First-principles data

Task: estimate the DFT (PBEsol) result for tetragonal Ca2MgAu (P4/mmm).
Answer: volume 26.4 Å³ per atom

Task: estimate the r²SCAN+D3(BJ) result for monoclinic V2CdBr6 (C2/m) (remark: not the ground state).
Answer: volume 26.8 Å³ per atom

Q: What does r2SCAN meta-GGA give for a (10-10) slab of hexagonal MnCoGe (P63/mmc) (13.9 Å thick film)?
A: The theoretical band gap is 0.00 eV.

Task: estimate the DFT (PBEsol) result for RbBeF3 (P212121).
Answer: volume 16.4 Å³ per atom

Task: estimate the optB88-vdW result for silver on the strontium site (Ag_Sr) (4-fold site) in orthorhombic SrHfO3 (strontium hafnium oxide) (Cmcm) (1 out of 8).
Answer: net spin moment of the cell 1 μB and largest spin moment on one atom 0.329 μB

Task: estimate the PET-OMat-S (machine-learned potential) result for monoclinic La2Cu2AsP (C2/m).
Answer: formation energy -0.98 eV per atom

Task: estimate the r²SCAN+D3(BJ) result for a neutral strontium vacancy defect (v_Sr) in tetragonal SrZrPd2 (P4/mmm) (32-atom simulation cell).
Answer: density of states within about 0.4 eV of the Fermi level 0.576 states/eV per atom

Q: What does DFT (PBEsol) give for a neutral C interstitial in Hf2RuAl3 (R-3m) (24-atom cell, from the pure elements)?
A: The formation energy is 1.19 eV.

Task: estimate the r²SCAN+rVV10 result for lead on the indium site (Pb_In) in trigonal BaInSnH (P3m1) (1 out of 9) (remark: doubtful).
Answer: substitution energy 1.05 eV

Task: estimate the HSE06 hybrid DFT result for a (11-20) slab of trigonal Ti3Pt2NiGe3 (P3m1) (6.2 Å thick film).
Answer: theoretical band gap 0.00 eV

Task: estimate the M08-HX result for lead on the thallium site (Pb_Tl) (site 2 of 2) in rhombohedral SrTl2SnCl6 (R3) (1 out of 8).
Answer: theoretical gap between filled and empty levels 3.523 eV, net spin moment of the cell 1 μB and largest spin moment on one atom 0.400 μB

Q: What does DFT (PBEsol) give for tellurium on the selenium site (Te_Se) (site 1 of 3) in monoclinic Cr7Se8 (C2/m) (1 out of 16)?
A: The lattice constant a is 11.65 Å, the lattice constant b is 7.408 Å, the lattice constant c is 8.357 Å, the mean distance from the doped site to its 6 nearest neighbours is 2.756 Å and the change in volume per atom is 0.686 %.